r²SCAN with the coupling to phonons gives Zr9TiIn2 in P4/mmm a Sommerfeld constant from r2SCAN with any spin-orbit coupling correction included of 42.85 mJ/(mol K²). DFT-r2SCAN predicts that DyPd12Th3 in P4/mmm has a shear modulus G of 63 GPa and a modulus of elasticity in tension of 165 GPa. r²SCAN+rVV10 gives wurtzite-stannite Ag2HgS4Sn a cell volume per atom of 24 Å³ per atom. DFT-r2SCAN predicts that Ag2BeSnTe4 in I-4 has a shear modulus G of 18 GPa and a modulus of elasticity in tension of 47 GPa. DFT-PBEsol gives Cu4HgSc in F-43m a theoretical density of 9.91 g/cm3, a signed distance to the hull of all other phases (positive above) of -61 meV atom⁻¹ and a density of states at the Fermi level of 0.54 per eV per atom. r²SCAN0 gives InO6Y3 in Ia-3 a static dielectric constant ε_0 of 11. DFT-r2SCAN gives the (010) surface of AgZn3GaS5 in P1 a surface energy of 0.4 J/m². r²SCAN, for the best-conducting or the mean polarisation gives TiNbAlC in P-3m1 (remark: above a zero of ε1 at 0.88 eV that is too damped to count) a lowest plasmon resonance energy (max-conductivity or avg. polarization) of 17.90 eV. Eliashberg theory (on r²SCAN's linear response, with PBEsol's spin-orbit correction) predicts that TaPt2 in Immm has a λ⟨ω²⟩ (r2SCAN, with any SOC correction) of 99 meV² and a logarithmic average phonon frequency ω_log of 12.9 meV. r²SCAN+rVV10 predicts that As2S3 in P21/c has a phonon thermal conductivity κ_ph in the direction where it is highest, from the Boltzmann equation with r2SCAN at 300 K of 6.41 W/m·K. derived from displacements and Berry phases for the dielectric response (r²SCAN) gives marcasite LiO2 in Pnnm a frequency of the softest polar mode of 251 cm-1. isotropic Eliashberg theory in PBEsol gives PaAs in Fm-3m a superconducting critical temperature T_c from the isotropic Eliashberg equations of 0.0 K. r²SCAN+rVV10 gives Cu2Se2SnTe2Zn in C2 a cell volume per atom of 25 Å³ per atom. Boltzmann equation in r²SCAN+U, with Mg's mass set to 300 gives MgMo2O4 in Fd-3m (temperature: 300, mass of: Mg, mass: 300.0) (remark: without scattering by spins) a directionally averaged κ_L at 300 K from the r2SCAN+U phonon BTE with one element's mass altered of 16.92 W/m·K, a lattice thermal conductivity along the most conductive direction at 300 K from the Boltzmann transport equation (r2SCAN+U, atomic mass of one element changed) of 16.92 W/m·K, a lattice thermal conductivity along the least conductive direction at 300 K (BTE, r2SCAN+U, atomic mass of one element modified) of 16.92 W/m·K, a max/min anisotropy of κ_lat at 300 K from the r2SCAN+U phonon BTE with mass substitution on one element of 1.00, a mean lattice thermal conductivity κ_l at 300 K with all elements monoisotopic and one assigned a different mass (Boltzmann transport, r2SCAN with a Hubbard U) of 18.82 W/m·K and an a-axis phonon thermal conductivity κ_ph at T = 300 K (Boltzmann transport, r2SCAN with Hubbard U, one element's mass artificially changed) of 16.92 W/m·K. Meep, on r²SCAN+rVV10 gives anti-Th3P4-type Sb3Y4 a dense-line contrast of the mask of 93.6 % and a best focus (BF) difference between two pitches on the photomask of 7.6 nm. r²SCAN+U predicts that Mo2O7Sr3 in C2/c has a compression modulus of 146 GPa.